{"formula": "amorphous Ga-Zn oxide (Ga:Zn = 1:2)", "case": "O atom (neighbours Zn at 1.82 Å (which has 3 O), Ga at 1.87 Å (4 O), Zn at 1.97 Å (4 O); 3.85 Å from the defect) at an O vacancy with one H 2.1 Å away (charge +1; as H on metal; the missing O was bonded to 3 Ga; the metals nearest to the vacant site are Ga at 1.9 Å, Ga at 2.2 Å, Ga at 2.4 Å, Zn at 2.6 Å and Zn at 2.7 Å)", "xc": "HSE06 ΔSCF on r2SCAN geometries", "remark": "not checked against measurements; a learned potential made the glass; without the cell's charged background, about 0.2 eV higher per unit of positive charge", "core-level O 1s binding-energy shift (relative to its element's mean in the defect-free film) [eV]": 0.39}
{"formula": "β-SiC", "case": "cobalt on the silicon site (CoSi), 3C polytype, charge -1, spin 2, about D2d symmetry, nucleus: Si with 4 C at 1.85 to 1.89 Å, 3.08 Å from the atom with the most spin, mean of 8 alike", "xc": "DD-PBE0 on HSE06 geometries", "remark": "the isotropic part lacks core polarization", "isotropic ²⁹Si hyperfine coupling a [MHz]": -1.32, "axial ²⁹Si hyperfine coupling b (A∥ = a + 2b) [MHz]": -0.44}
{"formula": "Ta₃N₅ (amorphous)", "case": "reaction Ta-N + HBr → Ta-Br + H-N of one molecule with one Ta-N bond, single typical site: bond length 2.18 Å, Ta under attack with 6 N neighbors, departing N with 3 Ta neighbors and angles to the bond of 92° and 95°", "xc": "r2SCAN+rVV10", "remark": "a learned potential made the glass; other bonds change too; the molecule falls apart with no barrier; the attacked bond doesn't fully break; the energy may include a settling of the glass", "zero-point correction to the reaction energy (from the free gas and the empty glass) [eV]": 0.20}
{"formula": "bulk InP (F-43m) in which 3.12% of the indium sites are occupied by hafnium (impurity density 6.1×10²⁰ cm⁻³)", "case": "neutral dopants in a periodic supercell, lattice constants fixed at the undoped r2SCAN+rVV10 values, without SOC", "xc": "r²SCAN", "remark": "not checked against measurements; dopant states pin the Fermi level, so the carrier count is an estimate", "mean energy of the minority-spin Hf d level in the conduction band (above the valence band edge) [eV]": 2.17, "bottom of the minority-spin Hf d level in the conduction band (above the valence band edge) [eV]": 2.00, "top of the minority-spin Hf d level in the conduction band (above the valence band edge) [eV]": 2.60, "filling of the minority-spin Hf d level in the conduction band [%]": 0.0, "share on Hf of the minority-spin Hf d level in the conduction band [%]": 38}
{"formula": "m-phase Hf₀.₅Zr₀.₅O₂ (P21/c), Si dopant at 6.25% of cation sites, non-charge-compensated O vacancies at 1.56% of O sites", "case": "relaxed lattice parameters and positions (zero stress), one Hf₁₅Zr₁₅Si₂O₆₃ SQS, no configurational averaging", "xc": "r2SCAN+rVV10", "remark": "not checked against measurements", "energy relative to the polar Pca21 phase [meV per formula unit]": -35.5}
{"formula": "amorphous Ga-Zn mixed oxide with a molar Ga-to-Zn ratio of 5:1", "case": "O atom (neighbours Ga at 1.87 Å (which has 5 O), Zn at 1.90 Å (3 O), Ga at 1.92 Å (6 O)), pristine, quenched model 4, 1 eV broadening, energies calibrated against the measured ZnO peak", "xc": "LAK with a full core hole on r2SCAN geometries", "remark": "not checked against measurements; a learned potential made the glass", "peak cross-section of the O K-edge absorption (1st of 3 peaks) [Mb]": 1.07, "peak cross-section of the O K-edge absorption (2nd of 3 peaks) [Mb]": 0.67, "peak cross-section of the O K-edge absorption (3rd of 3 peaks) [Mb]": 0.78}
{"formula": "NbSi₂", "sg": "P6₂22, #180", "case": "copper on the niobium site (CuNb)", "xc": "optB86b-vdW on r2SCAN geometries", "remark": "not checked against measurements", "solution energy (against bulk Cu and bulk Nb) [eV]": 3.25}
{"formula": "otherwise clean InP(111)A-2×2", "case": "reaction H2(g) + CH3* → H* + CH4(g) (exchange with a surface group; the molecule's H atom bonds to the surface group's C atom, and the rest of the molecule stays on the surface) at a surface In atom, H bonded to a neighbouring P, A = 1.80 nm² per cell", "xc": "transition-state theory on ωB97M-V//r2SCAN+rVV10", "remark": "not checked against measurements", "log10 of the rate of crossing the barrier in s⁻¹ (from the gas at 1 Torr, per free site, 400 °C)": -7.6, "log10 of the rate of crossing the barrier in s⁻¹ (from the gas at 1 Torr, per free site, 550 °C)": -5.7, "log10 of the rate of crossing the barrier in s⁻¹ (from the gas at 1 Torr, per free site, 700 °C)": -4.3}
{"formula": "Si₂N₂O", "sg": "Cmc2₁, #36", "case": "boron on the silicon site paired with a nitrogen-on-oxygen antisite (BSi–NO), charge state 0, total spin 1, approximate point group C1", "xc": "HSE06", "remark": "such values missed their lab check; not corrected for spin contamination", "zero-field splitting D (spin-spin part only) [MHz]": 42468, "size of the zero-field splitting E (spin-spin part only) [MHz]": 165}
{"formula": "wurtzite ZnO(0001) sandwiched between short-circuited Hf(0001) electrodes", "case": "8 cation planes thick, hcp Hf strained to fit the film, single domain, planes counted from the interface that the polarization points away from", "xc": "r2SCAN+rVV10", "remark": "not checked against measurements; an interface reacted", "out-of-plane polar cation-anion offset in cation plane 1 [Å]": 3.21, "out-of-plane polar cation-anion offset in cation plane 2 [Å]": 0.62, "out-of-plane polar cation-anion offset in cation plane 3 [Å]": 0.63, "out-of-plane polar cation-anion offset in cation plane 4 [Å]": 0.63, "out-of-plane polar cation-anion offset in cation plane 5 [Å]": 0.63, "out-of-plane polar cation-anion offset in cation plane 6 [Å]": 0.63}
{"formula": "bare In0.5Ga0.5As(110)", "case": "etch step *AsH2 + *AsH → *As + AsH3(g) (AsH3 forming from AsH2 and a neighbouring AsH; once the site has reacted with 3 HBr), 1.46 nm² cell", "xc": "RPBE//r2SCAN+rVV10", "remark": "not checked against measurements; the alloy is an ordered stand-in; the initial surface may have a lower form; the product's form varies between like surfaces", "reaction energy (to the separated products) [eV]": 0.56, "reaction energy (to the adsorbed products, before desorption) [eV]": 0.82}
{"formula": "an adlayer of atomic F on Rh(100)", "case": "1.16 nm² cell", "xc": "RPBE//rev-vdW-DF2", "remark": "a forced packing, past saturation", "mean formation energy per adsorbate (18.9 per nm², against F2(g)) [eV]": -1.45}
{"formula": "gaseous ZrCl4(py)", "case": "name: tetrachloro(pyridine)zirconium", "xc": "binary-encounter-Bethe (BEB) theory on G0W0 levels//ωB97X-D3(BJ)", "remark": "not checked against measurements", "total electron-impact ionization cross section at 100 eV [Å²]": 29.9, "total electron-impact ionization cross section at 200 eV [Å²]": 23.4, "total electron-impact ionization cross section at 500 eV [Å²]": 13.5, "total electron-impact ionization cross section at 1000 eV [Å²]": 8.16}
{"formula": "Ru(Me-amd)2(CO)2 adsorbed on Ru(10-15) precovered with 11.8 H per nm²", "case": "1.69 nm² cell, Me-amd: N,N'-dimethylacetamidinate", "xc": "RPBE//rev-vdW-DF2", "remark": "the same calculation in rev-vdW-DF2 missed its lab check on clean surfaces; an adsorbed state may be short-lived", "adsorption energy (negative if bound) [eV]": 0.05, "change in adsorption energy from the clean surface (positive if weaker) [eV]": 1.94}
{"formula": "monoclinic HfO₂", "case": "lanthanum on the hafnium site paired with zirconium on the hafnium site (LaHf–ZrHf), charge 0, spin 1/2, about C1 symmetry, nucleus: Zr with 7 O at 1.97 to 2.27 Å, part of the defect, 3.89 Å from the atom with the most spin", "xc": "HSE06", "remark": "the isotropic part lacks core polarization", "axial ⁹¹Zr hyperfine coupling b (A∥ = a + 2b) [MHz]": -0.08}
{"formula": "the gas-phase ion-pair formation e⁻ + MnCp(CO)2(PH3) → MnCp(CO)2⁻ + PH3⁺ + e⁻", "xc": "PBE0-D3(BJ)//ωB97X-D3(BJ)", "remark": "not checked against measurements; the double hybrid and the other functionals disagree", "thermochemical threshold energy at 0 K [eV]": 9.86}
{"formula": "Sn(NMe2)4 adsorbed on hydroxylated wurtzite ZnO(0001), with 5.6 bridging OH per nm²", "case": "undissociated, 0.92 molecules/nm²", "xc": "ωB97M-V//r2SCAN+rVV10", "remark": "not checked against measurements; the slab has an unscreened polarization field; a bond of the surface opens", "adsorption energy (negative if bound) [eV]": -2.80}
{"formula": "h-BN", "case": "boron-on-nitrogen antisite (BN), net magnetization 1 μB (q = -1), 0 μB (q = -2)", "xc": "HISS", "remark": "such values missed their lab check", "relaxation energy (charge -1, from the geometry of charge -2) [eV]": 1.39, "relaxation energy (charge -2, from the geometry of charge -1) [eV]": 0.90}
{"formula": "bare Si₀.₅Ge₀.₅(100) with buckled dimers (p(2×2))", "case": "etch step (*Ge)2(*SiCl)GeCl → the surface without it + GeCl2(g) (GeCl2 leaving, with its neighbour's Cl; once the site has reacted with 1 Cl2), cell area 1.22 nm²", "xc": "r2SCAN+rVV10", "remark": "for the first to leave a perfect terrace; one random arrangement of the alloy", "change in the cell's outward dipole (after the step, with any gaseous product gone, from the surface before the step) [e Å]": 0.26}
{"formula": "amorphous In-Zn mixed oxide with a molar In-to-Zn ratio of 1:1", "case": "O atom (bonded to 3 In and 1 Zn; 3.51 Å from the defect) at interstitial H (charge -1; as a hydroxyl; nearest metals Zn at 2.3 Å, In at 2.5 Å, Zn at 2.5 Å, Zn at 2.7 Å and In at 3.0 Å)", "xc": "HSE06 on r2SCAN geometries", "remark": "such values missed their lab check; a learned potential made the glass; it may ionize in a larger cell; metals trap two of the electrons, and in HSE06 such forms are almost never as stable as charge +1; includes a lasting rearrangement of the glass", "quadrupole coupling C_Q of ¹⁷O [MHz]": -3.28}
{"formula": "cyclo[CH2CH2CH2CH2CH2CH2] adsorbed on Ir(100)", "xc": "optB88-vdW//rev-vdW-DF2", "remark": "the same calculation in rev-vdW-DF2 missed its lab check", "adsorption energy (negative if bound) [eV]": -0.81, "formation energy (against CH4(g) and H2(g)) [eV]": 3.01}
{"formula": "an interstitial O2 molecule in amorphous In-Ga-Zn oxide (In:Ga:Zn = 5:1:6)", "case": "at a site beside a void where it rests at charge 0 as a triplet O2 molecule, with O bonded to no metal, and O bonded to Zn at 2.32 Å, Fermi level at the conduction band minimum, against O2 gas", "xc": "HISS", "remark": "a learned potential made the glass; not checked against measurements, and a related check on crystals missed; without dispersion; one site in one model", "formation energy (charge -1) [eV]": -0.03}
{"formula": "rutile SnO₂", "sg": "P4₂/mnm, #136", "case": "chromium on the tin site (CrSn), charge -1, spin 3/2, about D2h symmetry, nucleus: O with 1 Cr at 2.02 Å and 2 Sn at 2.04 Å, 2.02 Å from the atom with the most spin, mean of 2 alike", "xc": "HSE06", "principal ¹⁷O hyperfine value (smallest in size) [MHz]": 2.29, "principal ¹⁷O hyperfine value (middle in size) [MHz]": 4.42, "principal ¹⁷O hyperfine value (largest in size) [MHz]": 5.52, "core-polarization part of the isotropic ¹⁷O hyperfine coupling [MHz]": -0.14}
{"formula": "Mo_Mg-doped MgZnO₂ (Pmc21) at 12.5% site fraction, 2.6×10²¹ Mo/cm³", "case": "ordered alloy, periodic array of neutral dopants, at the undoped r2SCAN lattice, second-lowest competing form, site symmetry m", "xc": "r²SCAN", "remark": "not checked against measurements", "energy relative to the preferred form with site symmetry 1 [eV]": 0.14, "mean nearest-neighbor distance of Mo [Å]": 2.114, "shortest nearest-neighbor distance of Mo [Å]": 2.063, "longest nearest-neighbor distance of Mo [Å]": 2.261, "displacement of Mo from the lattice site [Å]": 0.31, "magnetic moment per dopant [μB]": 3.81}